Calculated properties

NbMoAlC [#187], neutral Mo vacancy, 32-atom cell, from the pure elements
functional: LAK
remark: doubtful: it includes the strain energy of another functional's geometry
defect formation enthalpy ΔHf: 1.9 eV

L1₁-ordered PtCu, neutral Pt vacancy, 32-atom cell, Pt-rich
functional: optB88-vdW
remark: doubtful: it includes the strain energy of another functional's geometry
defect formation enthalpy ΔHf: 1.7 eV

InAlNSb [P3m1], neutral Sb-on-Al antisite, 36-atom cell, from the pure elements
functional: vdW-DF-C09
remark: doubtful: it includes the strain energy of another functional's geometry
defect formation enthalpy ΔHf: 2.4 eV

Na2PtC2 [#164], neutral Cu in an interstitial position, 30-atom cell, from the pure elements
functional: r2SCAN+rVV10
remark: doubtful
defect formation enthalpy ΔHf: 0.8 eV